Calculated properties

zinc-blende InP [F-43m], vacancy of In next to a vacancy of P, in its lowest form at each charge; hybrid DFT (HSE06); lowest of the three principal elastic dipole components, charge -2, Fermi level pinned to the VBM (positive = lattice dilation) -18.3 eV; intermediate principal double-force moment of the defect (elastic dipole, positive = expansive), charge -2, Fermi level at the top of the valence band -10.4 eV; maximum principal elastic dipole, charge -2, EF − E_VBM = 0 (positive for expansion) -9.9 eV
CuAu-I ordered InGaAs2 [P-4m2], vacancy of Ga, an ordered alloy, in its lowest form at each charge; DD-r²SCAN (remark: the spin is unsure; not checked against measurements); lowest of the three principal elastic dipole components, charge -1, Fermi level pinned to the VBM (positive = lattice dilation) -5.6 eV; intermediate principal double-force moment of the defect (elastic dipole, positive = expansive), charge -1, Fermi level at the top of the valence band -5.2 eV; maximum principal elastic dipole, charge -1, EF − E_VBM = 0 (positive for expansion) -2.1 eV
monoclinic InGaZnO4 [P2/m], Al(Zn)-V(In), chemically ordered cations, lowest-energy relaxed structure in each charge state; DD-r²SCAN (remark: the supercell may bias an open shell's anisotropy; not checked against measurements); lowest of the three principal elastic dipole components, charge -1, Fermi level pinned to the VBM (positive = lattice dilation) -8.2 eV; intermediate principal double-force moment of the defect (elastic dipole, positive = expansive), charge -1, Fermi level at the top of the valence band -4.3 eV; maximum principal elastic dipole, charge -1, EF − E_VBM = 0 (positive for expansion) -1.0 eV
alpha-quartz SiO2, S(O)-V(O), lowest-energy structure on the migration pathway; DFT-PBEsol (remark: a rival form or path lies close; not checked against measurements); algebraically smallest eigenvalue of Pij, the elastic dipole tensor, in the 0 charge state (positive if the crystal expands) -7.1 eV; intermediate eigenvalue of the elastic dipole tensor in charge state 0 (positive for lattice expansion) 1.9 eV; elastic dipole tensor, max. principal value (q = 0, > 0 for expansion) 9.8 eV
diamond cubic Si [Fd-3m], vacancy of Si next to a vacancy of Si, in its lowest form at each charge; DD-r²SCAN (remark: the spin is unsure); algebraically smallest eigenvalue of Pij, the elastic dipole tensor, in the 0 charge state (positive if the crystal expands) -40.0 eV; intermediate eigenvalue of the elastic dipole tensor in charge state 0 (positive for lattice expansion) -5.6 eV; elastic dipole tensor, max. principal value (q = 0, > 0 for expansion) -3.5 eV
cubic diamond (C), Ar(i) defect, lowest-energy structure on the migration pathway; DFT (r2SCAN) (remark: this method missed its lab check); algebraically smallest eigenvalue of Pij, the elastic dipole tensor, in the 0 charge state (positive if the crystal expands) 19.5 eV; intermediate eigenvalue of the elastic dipole tensor in charge state 0 (positive for lattice expansion) 66.7 eV; elastic dipole tensor, max. principal value (q = 0, > 0 for expansion) 69.6 eV
alpha-BeO, B(Be) defect, most favourable atomic arrangement for each defect charge; hybrid DFT (HSE06) (remark: not checked against measurements); lowest of the three principal elastic dipole components, charge +1, Fermi level pinned to the VBM (positive = lattice dilation) -5.4 eV; intermediate principal double-force moment of the defect (elastic dipole, positive = expansive), charge +1, Fermi level at the top of the valence band -5.4 eV; maximum principal elastic dipole, charge +1, EF − E_VBM = 0 (positive for expansion) 0.9 eV
cubic Sc2O3 [Ia-3], V(Sc)-H(i), most favourable atomic arrangement for each defect charge; DD-r²SCAN (remark: the pair may not be bound; not checked against measurements); lowest of the three principal elastic dipole components, charge -4, Fermi level pinned to the VBM (positive = lattice dilation) 16.6 eV; intermediate principal double-force moment of the defect (elastic dipole, positive = expansive), charge -4, Fermi level at the top of the valence band 16.6 eV; maximum principal elastic dipole, charge -4, EF − E_VBM = 0 (positive for expansion) 23.8 eV
monoclinic HfZrO4 [Pc], Sc(Hf) defect, chemically ordered alloy, most stable configuration at every charge state; DD-r²SCAN (remark: not checked against measurements); lowest of the three principal elastic dipole components, charge -1, Fermi level pinned to the VBM (positive = lattice dilation) -1.1 eV; intermediate principal double-force moment of the defect (elastic dipole, positive = expansive), charge -1, Fermi level at the top of the valence band 2.5 eV; maximum principal elastic dipole, charge -1, EF − E_VBM = 0 (positive for expansion) 3.0 eV
4H-SiC [P6_3mc], Cl(i) defect, lowest-energy structure on the migration pathway; DFT (r2SCAN) (remark: a rival form or path lies close; not checked against measurements); lowest of the three principal elastic dipole components, charge -1, Fermi level pinned to the VBM (positive = lattice dilation) 17.5 eV; intermediate principal double-force moment of the defect (elastic dipole, positive = expansive), charge -1, Fermi level at the top of the valence band 20.2 eV; maximum principal elastic dipole, charge -1, EF − E_VBM = 0 (positive for expansion) 45.3 eV
monoclinic ZrO2, Fe(Zr) defect, most favourable atomic arrangement for each defect charge; hybrid DFT (HSE06) (remark: the spin is unsure; the supercell may bias an open shell's anisotropy; not checked against measurements); algebraically smallest eigenvalue of Pij, the elastic dipole tensor, in the 0 charge state (positive if the crystal expands) -11.2 eV; intermediate eigenvalue of the elastic dipole tensor in charge state 0 (positive for lattice expansion) -3.7 eV; elastic dipole tensor, max. principal value (q = 0, > 0 for expansion) 0.7 eV
B1 MgO, Ni(Mg)-V(Mg), lowest-energy structure on the migration pathway; DFT-PBEsol (remark: a rival form or path lies close; the supercell may bias an open shell's anisotropy; not checked against measurements); lowest of the three principal elastic dipole components, charge -2, Fermi level pinned to the VBM (positive = lattice dilation) 2.2 eV; intermediate principal double-force moment of the defect (elastic dipole, positive = expansive), charge -2, Fermi level at the top of the valence band 3.0 eV; maximum principal elastic dipole, charge -2, EF − E_VBM = 0 (positive for expansion) 3.0 eV
HfO2 [Pca21], C on O's site next to a vacancy of O, in the lowest form on its migration path; hybrid DFT (HSE06) (remark: a rival form or path lies close; not checked against measurements); algebraically smallest eigenvalue of Pij, the elastic dipole tensor, in the 0 charge state (positive if the crystal expands) -5.4 eV; intermediate eigenvalue of the elastic dipole tensor in charge state 0 (positive for lattice expansion) 8.7 eV; elastic dipole tensor, max. principal value (q = 0, > 0 for expansion) 14.3 eV
cubic GaAs, H(i) defect, lowest-energy structure on the migration pathway; DFT-PBEsol (remark: the same calculation in r2SCAN missed its lab check); lowest of the three principal elastic dipole components, charge +1, Fermi level pinned to the VBM (positive = lattice dilation) 4.6 eV; intermediate principal double-force moment of the defect (elastic dipole, positive = expansive), charge +1, Fermi level at the top of the valence band 4.6 eV; maximum principal elastic dipole, charge +1, EF − E_VBM = 0 (positive for expansion) 7.9 eV
zinc-blende ZnSe [F-43m], interstitial H, in its lowest form at each charge; hybrid DFT (HSE06) (remark: not checked against measurements); lowest of the three principal elastic dipole components, charge -1, Fermi level pinned to the VBM (positive = lattice dilation) 0.2 eV; intermediate principal double-force moment of the defect (elastic dipole, positive = expansive), charge -1, Fermi level at the top of the valence band 1.9 eV; maximum principal elastic dipole, charge -1, EF − E_VBM = 0 (positive for expansion) 2.6 eV
zinc-blende GaP [F-43m], interstitial As, in the lowest form on its migration path; DFT-PBEsol (remark: a rival form or path lies close; not checked against measurements); lowest of the three principal elastic dipole components, charge -1, Fermi level pinned to the VBM (positive = lattice dilation) 9.2 eV; intermediate principal double-force moment of the defect (elastic dipole, positive = expansive), charge -1, Fermi level at the top of the valence band 12.5 eV; maximum principal elastic dipole, charge -1, EF − E_VBM = 0 (positive for expansion) 18.0 eV